Q: What does HSE06 give for a (110)-cut slab of PdNi4 (film thickness ~9 Å, {100}-oriented with respect to the parent cubic axes, Pt in place of the outermost Pd) (remark: doubtful: the run may have ended in a false, metastable or unconverged electronic or spin state)?
A: The net magnetic moment is 0.83 μB/atom.

Task: estimate the rVV10 result for P substituting for S (site 5 of 5) in Hf2Zr2S5Se3 [P3m1] (1 in 15).
Answer: substitution energy 2.69 eV

Task: estimate the PBEsol result for As substituting for Sb in Ga4SnSb2Se [I-42m] (1 in 10).
Answer: substitution energy -0.34 eV

Q: What does PBEsol+DMFT give for a neutral O vacancy (2-fold site) in RbFeS2O8 [P-3, #147] (calculated in a cell of 36 atoms) (remark: not the ground state)?
A: The largest lasting moment of a d shell in the paramagnet is 4.731 μB and the largest instantaneous moment of a d shell is 4.756 μB.